Calculations on Hf substituting for Al in B2 CoAl (Pm-3m) (3.7% Hf) with HSE yield a density of states within about 0.4 eV of the Fermi energy of 0.294 states/eV per atom. Calculations on As substituting for Ge (As_Ge) (site 5 of 8) in ordered Sn0.1875Si0.3125Ge0.5 (#160) (1 in 24) with HSE12s yield a density of states within about 0.4 eV of the Fermi energy of 0.116 states/eV per atom. Calculations on a neutral Fr vacancy in Fr2HgF6 (Fm-3m) (36-atom cell) with r2SCAN+SOC (remark: doubtful: the average over energy may be far from the value at the Fermi level itself, and can even change the other way) yield a density of states within about 0.4 eV of the Fermi energy of 0.635 states/eV per atom. Calculations on a neutral Rh vacancy (V_Rh) in PdRhLaSbAs (#129) (30-atom cell) with HSE yield a density of states within about 0.4 eV of the Fermi energy of 0.322 states/eV per atom. Calculations on Co2MoTi3SiGe2 (#6) with GGA-PBEsol yield a density of states within about 0.4 eV of the Fermi energy of 0.602 states/eV per atom. Calculations on a neutral C interstitial in ScHf3Zn8 (P3m1) (36-atom cell) with r²SCAN yield a density of states within about 0.4 eV of the Fermi energy of 0.682 states/eV per atom. Calculations on As substituting for Ge (3-fold site) in La2Pt2Ge3 (P21/m) (1 in 12) with HISS yield a density of states within about 0.4 eV of the Fermi energy of 0.291 states/eV per atom. Calculations on a neutral F vacancy (V_F) (6-fold site) in HgCs2F5 (#123) (32-atom cell) with r²SCAN yield a density of states within about 0.4 eV of the Fermi energy of 0.400 states/eV per atom.